DFT results

According to r2SCAN, W2CrFeN4 (P21/m) has a site magnetic moment (max.) of 3.24 Bohr magnetons, a magnetisation μ_0M of 0.00 T, an abs((N_↑ − N_↓)/(N_↑ + N_↓)) at E_F of 0.00 % and an energy change from FM to the most stable non-FM ordering of -142 meV per magnetic atom. According to r2SCAN, Ti12Ir2PtSi (Fm-3) has a site magnetic moment (max.) of 0.27 Bohr magnetons, a magnetisation μ_0M of 0.00 T, an abs((N_↑ − N_↓)/(N_↑ + N_↓)) at E_F of 0.00 % and an energy change from FM to the most stable non-FM ordering of -6 meV per magnetic atom.